Relaxed structures from a DFT study of the reaction Si3H8* → SiH3SiH2SiH2* + H* on Si-terminated NiSi2(111) precovered with 7.8 CO per nm²

They can include metastable forms and reference structures, such as a clean host or a free molecule. Learned potentials proposed many of the starting structures, and made any amorphous part.

A slab (C9Ni36O9Si72), relaxed in rev-vdW-DF2 with the first 54 atoms held:
126
Lattice="11.5344 0 0 -5.7672 9.9891 0 0 0 30" pbc="T T F"
Si 0 2.22 6
Si 3.845 2.22 6
Si 7.69 2.22 6
Si -1.922 5.55 6
Si 1.922 5.55 6
Si 5.767 5.55 6
Si -3.845 8.879 6
Si 0 8.879 6
Si 3.845 8.879 6
Ni 1.922 1.11 6.785
Ni 5.767 1.11 6.785
Ni 9.612 1.11 6.785
Ni 0 4.44 6.785
Ni 3.845 4.44 6.785
Ni 7.69 4.44 6.785
Ni -1.922 7.769 6.785
Ni 1.922 7.769 6.785
Ni 5.767 7.769 6.785
Si 0 0 7.57
Si 3.845 0 7.57
Si 7.69 0 7.57
Si -1.922 3.33 7.57
Si 1.922 3.33 7.57
Si 5.767 3.33 7.57
Si -3.845 6.659 7.57
Si 0 6.659 7.57
Si 3.845 6.659 7.57
Si 1.922 1.11 9.139
Si 5.767 1.11 9.139
Si 9.612 1.11 9.139
Si 0 4.44 9.139
Si 3.845 4.44 9.139
Si 7.69 4.44 9.139
Si -1.922 7.769 9.139
Si 1.922 7.769 9.139
Si 5.767 7.769 9.139
Ni 0 0 9.924
Ni 3.845 0 9.924
Ni 7.69 0 9.924
Ni -1.922 3.33 9.924
Ni 1.922 3.33 9.924
Ni 5.767 3.33 9.924
Ni -3.845 6.659 9.924
Ni 0 6.659 9.924
Ni 3.845 6.659 9.924
Si 0 2.22 10.709
Si 3.845 2.22 10.709
Si 7.69 2.22 10.709
Si -1.922 5.55 10.709
Si 1.922 5.55 10.709
Si 5.767 5.55 10.709
Si -3.845 8.879 10.709
Si 0 8.879 10.709
Si 3.845 8.879 10.709
Si 7.708 0.008 12.301
Si -1.899 3.331 12.286
Si 1.936 3.293 12.269
Si 5.795 3.327 12.28
Si -3.808 6.649 12.272
Si 0.039 6.632 12.268
Si 3.866 6.67 12.281
Si -5.746 9.971 12.278
Si -1.879 9.951 12.274
Ni 3.87 2.191 13.022
Ni 1.961 5.51 13.018
Ni 5.793 5.561 13.037
Ni -3.807 8.852 13.035
Ni -0.002 2.188 13.085
Ni 7.714 2.247 13.106
Ni -1.893 5.567 13.099
Ni 0.036 8.822 13.08
Ni 3.856 8.903 13.079
Si 1.955 1.089 13.8
Si 5.787 1.077 13.792
Si 0.043 4.422 13.814
Si 3.892 4.406 13.778
Si 5.772 7.782 13.818
Si 9.615 1.114 13.941
Si 7.711 4.479 13.883
Si 1.977 7.722 13.887
Si -1.878 7.773 13.92
Si 0.103 2.139 15.44
Si 3.88 2.201 15.395
Si 2.06 5.443 15.371
Si -1.78 5.523 15.436
Si 5.835 5.548 15.416
Si -3.747 8.827 15.387
Si 7.735 2.289 15.458
Si 0.156 8.817 15.46
Si 3.852 8.973 15.489
Ni 1.995 1.042 16.1
Ni 5.8 1.059 16.058
Ni 0.132 4.381 16.123
Ni 3.974 4.381 16.073
Ni 5.787 7.797 16.102
Ni 2.048 7.667 16.24
Ni 7.749 4.524 16.305
Ni -1.843 7.744 16.347
Ni 9.594 1.181 16.4
Si 3.954 6.571 16.832
Si 3.915 0.018 16.859
Si 5.805 3.276 16.895
Si -1.731 3.374 16.903
Si 0.218 6.509 16.907
Si -3.849 6.734 16.877
Si -5.617 9.932 16.936
Si 2.057 3.283 16.989
Si 7.566 0.633 17.421
C 2.093 8.761 17.925
C 8.569 4.146 18.115
C -1.033 7.267 18.12
C 10.456 0.742 18.179
C 3.659 0.248 18.677
C 4.086 6.251 18.658
C 7.3 7.096 18.654
C 5.826 2.68 18.766
C 6.917 1.537 19.039
O 2.332 8.393 19.038
O 10.262 0.965 19.321
O 8.339 4.391 19.25
O -1.275 7.422 19.269
O 5.085 3.074 19.628
O 3.491 0.396 19.805
O 4.233 6.025 19.774
O 7.093 7.351 19.756
O 7.123 1.154 20.161
